First-principles data

## HfZrCTe (P-3m1), (11-20) surface, 8.7 Å film
HSE results
D(E) averaged from about 0.2 eV below to about 0.2 eV above EF: 0.492 states/eV per atom

## Pt₄NiCu₅, (100) slab, about 13 Å thick, orientation given in the ordered crystal's axes, with ruthenium in place of the outermost copper
GGA-PBEsol results
D(E) averaged from about 0.2 eV below to about 0.2 eV above EF: 1.034 states/eV per atom
spin polarization near the Fermi level: -5.61 %
max. atomic spin moment ms: 1.491 Bohr magnetons

## monoclinic MgZnBi (C2/m), freestanding sheet, 2-layer
HSE06+D3(BJ) results
D(E) averaged from about 0.2 eV below to about 0.2 eV above EF: 0.156 states/eV per atom

## La₃RuIn, (101̄0) slab, thickness ≈ 13 Å, indices referred to the ordered cell
SOGGA results
D(E) averaged from about 0.2 eV below to about 0.2 eV above EF: 0.851 states/eV per atom

## Sr3PtGa3Ge2 (P-62m), (10-10) surface, 12.4 Å film
HSE results
D(E) averaged from about 0.2 eV below to about 0.2 eV above EF: 0.406 states/eV per atom

## Zr4Al (I4/m)
vdW-DF3-opt1 results
D(E) averaged from about 0.2 eV below to about 0.2 eV above EF: 1.270 states/eV per atom

## Ni5Ga2Sb (I4/mmm), (100) surface, 9.3 Å film
HSE results
remark: doubtful: the average over energy may be far from the value at the Fermi level itself, and can even change the other way
D(E) averaged from about 0.2 eV below to about 0.2 eV above EF: 0.351 states/eV per atom

## tetragonal ZrIn₂(001) (I4₁/amd), d_slab = 20.3 Å
MVS results
D(E) averaged from about 0.2 eV below to about 0.2 eV above EF: 0.352 states/eV per atom